Simulation summary

Cu4(PO4)3 (C2/c) was studied in r2SCAN, where its DOS(EF) equals 0.24 per eV per atom. intermetallic Ti₄NiIr (P4/mmm) was studied in r2SCAN, where its DOS(EF) equals 0.57 per eV per atom. Within r2SCAN, the scandium arsenide Sc₅As₂ (C2/c) is found to have a DOS(EF) of 0.80 per eV per atom. intermetallic Zn₂Ga₃Al₆ (R3̄m) was studied in r2SCAN, where its DOS(EF) equals 0.34 per eV per atom. intermetallic V₂NiPd₃ (Pmm2) was studied in r2SCAN, where its DOS(EF) equals 0.62 per eV per atom. ordered VW₀.₂₅Mo₀.₇₅ (Pmmm) was studied in r2SCAN, where its DOS(EF) equals 0.65 per eV per atom. Within r2SCAN, the scandium zinc oxide Sc₃ZnO (C2/m) is found to have a DOS(EF) of 0.47 per eV per atom. NaCuTiSeS2 (Cmcm) was studied in r2SCAN, where its DOS(EF) equals 0.14 per eV per atom. intermetallic Y₅Mg₂Ni₂ (Cmce) was studied in r2SCAN, where its DOS(EF) equals 0.78 per eV per atom. intermetallic MgPdCuAg (F4̄3m) was studied in r2SCAN, where its DOS(EF) equals 0.32 per eV per atom. Within r2SCAN, intermetallic LaAcSn₆ (P4/mmm) is found to have a DOS(EF) of 0.66 per eV per atom. Within r2SCAN, Sc₆Si₂PSe₃ (C2/m) is found to have a DOS(EF) of 0.21 per eV per atom. intermetallic CePd₂Ga₂ (P4/nmm) was studied in r2SCAN, where its DOS(EF) equals 0.73 per eV per atom. Within r2SCAN, the manganese silicide Mn₁₃Si₃ (P4mm) is found to have a DOS(EF) of 0.61 per eV per atom. intermetallic La₃Au₂Zn₄ (C2/m) was studied in r2SCAN, where its DOS(EF) equals 0.71 per eV per atom. Within r2SCAN, intermetallic Sc₂Ni₉Sn (P4/mmm) is found to have a DOS(EF) of 0.72 per eV per atom. Within r2SCAN, intermetallic Nb₂FeRh₅ (Pbam) is found to have a DOS(EF) of 0.41 per eV per atom. Mg8Ir2In (C2/m) was studied in r2SCAN, where its DOS(EF) equals 0.31 per eV per atom. the ytterbium osmium phosphide YbOs₂P₂ (I4/mmm) was studied in r2SCAN, where its DOS(EF) equals 0.46 per eV per atom. Within r2SCAN, intermetallic MgAg₂Zn₂ (P4/mbm) is found to have a DOS(EF) of 0.20 per eV per atom. intermetallic Mg₂Pd₉Bi (P4/mmm) was studied in r2SCAN, where its DOS(EF) equals 0.81 per eV per atom. Within r2SCAN+U, the plutonium vanadium oxide Pu₆VO₁₂ (P1̄) is found to have a DOS(EF) of 0.48 per eV per atom. intermetallic Nb₄FeGa (P4/mcc) was studied in r2SCAN, where its DOS(EF) equals 0.87 per eV per atom. MgCoGe (P4/nmm) was studied in r2SCAN, where its DOS(EF) equals 0.41 per eV per atom.